Computed values

We ran RPBE//r²SCAN+rVV10 on a reconstructed, initially clean β-Ga2O3(010) slab with 2 F substituted for each of 2.9 O atoms per nm² (1.37 nm² surface cell) (remark: a rebuilt layer, which a real surface needn't reach) and found that its vacuum level shift relative to the unmodified surface, referenced to the electrostatic potential deep in the slab is -0.86 eV.
We ran r²SCAN+rVV10 on the fcc Cu(111) / one sheet of graphene / hcp Ru(0001) junction (listed bottom to top, matched 16:16:13 in surface cells, largest strain 1.8%, twist angles 0° then 14° between close-packed rows of neighbouring layers, using the sheet's zigzag rows) (remark: an idealized interface) and found that its interlayer spacing (between the graphene and the upper Ru) is 2.37 Å and its shortest C-Ru distance (between the graphene and the upper Ru) is 2.21 Å.
When the initial uptake of tricarbonyl(trimethylenemethane)ruthenium after the inhibitor acetic acid (100 Pa; a layer with a one-molecule gap in each cell wherever it stays) on clean W(110) vs. amorphous SiO2 with 4.1 OH/nm² (P_prec = 10 Pa) is calculated with transition-state theory on r²SCAN+rVV10 (no better than guessing on published processes) (remark: this method missed its lab check on sticking probabilities; first steps on ideal surfaces, not a film's selectivity; one patch of a glass that a learned potential made; the reference surface relaxed to a lower form; the slab has a lower form; this approach missed its lab check on selectivity; uptake on W(110) is rough), the log10 of the uptake selectivity for W(110) over SiO2 (ratio of rates) at 150 °C is -14.2.
When interstitial hydrogen in monoclinic HfO2 (P21/c) (charge 0, spin 1/2, about C1 symmetry, nucleus: O with 3 Hf at 2.04 to 2.14 Å and 1 H at 2.20 Å, 2.2 Å from the atom with the most spin) is calculated with r²SCAN on HSE06 geometries (remark: this charge is never the stable one; the sign means little, as η is near 1), the ¹⁷O CQ is -0.56 MHz.
We ran optB88-vdW//rev-vdW-DF2 on CH2CCHC adsorbed on Ir(111) precovered with 3.9 O per nm² (1.03 nm² cell) (remark: the same calculation in rev-vdW-DF2 missed its lab check on clean surfaces) and found that its formation energy referenced to gas-phase CH4 and H2 is 4.29 eV and its ΔΔE_ads vs. clean surface (positive = weaker binding) is 0.56 eV.
When SiOH adsorbed on Ru(10-15) is calculated with r²SCAN+rVV10//rev-vdW-DF2 (remark: the same calculation in rev-vdW-DF2 missed its lab check), the formation energy (gas-phase references: H2O, SiH4, H2) is -3.56 eV.
When wurtzite Al0.75Sc0.25N with Ga on 8.33% of the cation sites ((0001) film at +3% biaxial strain, one quasi-random Al32Sc12Ga4N48 cell, uniform polarization reversal through the layered hexagonal structure) is calculated with r2SCAN, the Ps along c (ΔP/2) is 100.0 μC cm⁻².
We ran B2GP-PLYP-D3(BJ)//ωB97X-D3(BJ) on the gas-phase DI channel e⁻ + TeBr4 → 2e⁻ + TeBr3⁺ + Br (remark: not checked against measurements) and found that its thermochemical onset at 0 K is 9.38 eV.